Simulation summary

Q: What does r²SCAN give for a vacancy of O next to interstitial H in wurtzite BeO (space group P63mc) (charge -1) (remark: such values missed their lab check, which had only other elements)?
A: The mean initial-state Be 1s binding energy shift of 2 atoms at 1.2 Å from the defect centre, relative to the pristine crystal is -0.55 eV, the average initial-state Be 1s core-level shift (CLS, binding-energy scale) from pristine bulk for 2 atoms in the shell 2.2 Å from the defect center, lower in value of the shell's 2 environments is -0.58 eV, the initial-state Be 1s core-level binding energy shift relative to the pristine crystal for an atom 2.2 Å from the defect center (higher value of 2 inequivalent site types at that distance) is -0.40 eV, the initial-state chemical shift of the beryllium 1s binding energy for one atom 2.4 Å from the centre of the defect, referenced to the perfect lattice is -0.56 eV, the initial-state chemical shift of the beryllium 1s binding energy for one atom 3.0 Å from the centre of the defect, referenced to the perfect lattice is -0.73 eV and the mean initial-state Be 1s binding energy shift of 2 atoms at 3.1 Å from the defect centre, relative to the pristine crystal is -0.52 eV.